1. YInSe$_{3}$ (#161), (11$\bar{2}$0) slab, d$_{slab}$ = 3.5 Å: r2SCAN ionization energy 4.7 eV
2. NaPrTiO4 (P4/nmm): PBEsol magnetic moment 0.3 μB per atom
3. Ti$_{2}$FeCoSb$_{2}$ (#122), (110) slab, d$_{slab}$ = 8.3 Å: GAM work function 4.0 eV
4. Ga$_{4}$Al$_{2}$AsSb$_{5}$ (#5), (100) slab, d$_{slab}$ = 19.2 Å: HSE12s calculated smallest direct gap 1.115 eV